[BLYP+SOC] tetragonal PdNi3 (#123): density of states within about 0.2 eV of the Fermi level = 1.512 states/eV per atom, largest spin moment on one atom = 0.661 μB, largest orbital moment on one atom, in size = 0.051 μB
[DFT-HSE06] Hf5TiRh4 (P4/mmm), (110) surface, 9.2 Å film: density of states within about 0.2 eV of the Fermi level = 0.485 states/eV per atom
[DFT-HSE06] orthorhombic MoPt2(100) slab (#71), 5.5 Å film: density of states within about 0.2 eV of the Fermi level = 0.303 states/eV per atom
[r²SCAN+rVV10] hexagonal Ru5Ni3 (#187): density of states within about 0.2 eV of the Fermi level = 1.100 states/eV per atom
[BEEF-vdW] orthorhombic Pd2B(001) slab (#58), 4.7 Å film: density of states within about 0.2 eV of the Fermi level = 0.483 states/eV per atom
[DFT (LDA)] orthorhombic FeNi5(010) slab (#65), 15.6 Å film: density of states within about 0.2 eV of the Fermi level = 0.997 states/eV per atom, largest spin moment on one atom = 2.772 μB
[vdW-DF3-opt2] orthorhombic Sc2Ru3Al(010) slab (#65), 13.1 Å film: density of states within about 0.2 eV of the Fermi level = 0.928 states/eV per atom
[TM] tetragonal Zr2InAl(100) slab (#119), 8.3 Å film: density of states within about 0.2 eV of the Fermi level = 0.838 states/eV per atom